Al₂CaO₅Sr (Cm) / WC / CBM effective mass: 0.43 m_0
OScSi (R3̄m) / r²SCAN / CBM effective mass: 0.78 m_0
N₈Si₃Sn₃ (C2) / mBEEF / CBM effective mass: 0.26 m_0
CaIn₂Te₄ (I422) / PBEsol / CBM effective mass: 0.19 m_0
Mg₃N₄PbSr (Cm), -1.5% uniaxial strain parallel to [001] / r²SCAN / CBM effective mass: 0.16 m_0
BiO₆Y₃ (R3̄) / r²SCAN / CBM effective mass: 2.84 m_0
C₁₂H₁₂N₂Te₂ (P1̄) / HSE06+D3(BJ) / CBM effective mass: 1.14 m_0
Ga₄SSeTe₂ (R3m) / TASK (remark: doubtful) / CBM effective mass: 0.25 m_0
MgMnSe₂ (P4̄m2) / HSE12 / CBM effective mass: 0.18 m_0
Cu₂S₃Zr (Cc) / PBEsol / CBM effective mass: 0.76 m_0
Mg₂Pb₃S₃Se₂ (R3̄m) / AM05 / CBM effective mass: 0.28 m_0
C₁₀H₁₆N₂O₃Se₄ (C2/c) / HSE06+D3(BJ) / CBM effective mass: 4.65 m_0
zinc-blende SiGe (F-43m) / PBEsol / CBM effective mass: 0.27 m_0
NbO₈P₂Rb (C2/m) / r²SCAN (remark: doubtful) / CBM effective mass: 1.37 m_0
At₂Mg (P3̄m1) / LDA / CBM effective mass: 0.14 m_0
Hf₃S₆Se₂Zr (C2/m) / TM (remark: doubtful) / CBM effective mass: 0.64 m_0
Bi₂O₇Si₂ (C2/m), (001) biaxial strain, ε = +1% / mBJ / CBM effective mass: 0.85 m_0
IKNiO₆ (P312) / SCAN (remark: doubtful) / CBM effective mass: 3.73 m_0
ZnInSbTe (R3m), on the lattice of ZnInAsTe / LDA / CBM effective mass: 0.08 m_0
AgHf2N3 (P-3m1) / BEEF-vdW / CBM effective mass: 0.51 m_0
C₁₂H₁₂Cl₄N₂Ni (P1̄), at the lattice parameters of C₁₂H₁₂Cl₄N₂Pd / r²SCAN+rVV10 / CBM effective mass: 1.04 m_0
C₅H₉NO₃S (P1) / rVV10 / CBM effective mass: 3.34 m_0
Rb₂Se₅ (C2/m), at the lattice parameters of K₂Se₅ / PBEsol / CBM effective mass: 0.27 m_0
O₂Ta (I4₁/a), shear strain of +1.5% between the [110] and [001] directions / PBEsol / CBM effective mass: 1.54 m_0
Li3GaN2 (Ia-3), -3% biaxial strain in the (110) plane, other dimensions held / HSE06 / CBM effective mass: 0.37 m_0
CdCu₄HgI₈ (Amm2) / r²SCAN+D3(BJ) / CBM effective mass: 0.32 m_0
C₁₆H₄₈Ge₄In₂P₂ (P1̄) / BLYP+D3(BJ) / CBM effective mass: 0.52 m_0
α-PbO2-type O₂Sn / PBEsol / CBM effective mass: 0.17 m_0 [observed: O2Sn (P42/mnm): electron mass 0.3 m_e (density-of-states)]
Pb2Hg6Se4Te3S (Fmm2) / PBEsol (remark: doubtful: the gap is so narrow that the bands may be inverted) / CBM effective mass: 0.18 m_0
In2O3 (C2/m) / PBEsol / CBM effective mass: 0.12 m_0 [observed: In2O3 (Ia-3): electron mass 0.3 m_e (crystalline)]
CsBrCl6 (C2/m) / PBEsol (remark: doubtful) / CBM effective mass: 0.62 m_0
CrH₆Na₃ (C2/m), (001) biaxial strain, ε = -1.5% / r²SCAN / CBM effective mass: 0.83 m_0